First-principles data

With PBEsol+DMFT, we obtain for WV2 (#141) a max. long-lived d moment (PM state) of 0.101 μ_B, a maximum instantaneous local moment of a d shell of 1.837 μ_B and a quasiparticle mass renormalization of 1.157.
With PBEsol+DMFT, we obtain for MoCu4Al (Cmmm) a max. long-lived d moment (PM state) of 0.233 μ_B, a maximum instantaneous local moment of a d shell of 1.764 μ_B and a quasiparticle mass renormalization of 1.124.
With PBEsol+DMFT, we obtain for Ni3As2O8 (#2) a max. long-lived d moment (PM state) of 1.896 μ_B and a maximum instantaneous local moment of a d shell of 1.925 μ_B.
With PBEsol+DMFT, we obtain for L12-ordered CoPt3 (+2.4% [110]/[001] shear strain) a max. long-lived d moment (PM state) of 1.753 μ_B and a maximum instantaneous local moment of a d shell of 1.985 μ_B.
Calculations on Rb2CrF5 (#123) ((001) biaxial strain, ε = +1.5%) with PBEsol+DMFT yield a max. long-lived d moment (PM state) of 2.924 μ_B and a maximum instantaneous local moment of a d shell of 3.007 μ_B.
With PBEsol+DMFT, we obtain for CrB2 (R-3m) a max. long-lived d moment (PM state) of 0.182 μ_B, a maximum instantaneous local moment of a d shell of 1.859 μ_B and a quasiparticle mass renormalization of 1.216.
With PBEsol+DMFT, we obtain for Mn2CoGa (#216) ((111) biaxial strain, ε = +2.4%) a max. long-lived d moment (PM state) of 3.395 μ_B and a maximum instantaneous local moment of a d shell of 3.591 μ_B.
With PBEsol+DMFT, we obtain for PdNiO2 (#166) ((0001) biaxial strain, ε = -0.5%) a max. long-lived d moment (PM state) of 1.034 μ_B, a maximum instantaneous local moment of a d shell of 1.518 μ_B and a quasiparticle mass renormalization of 2.966.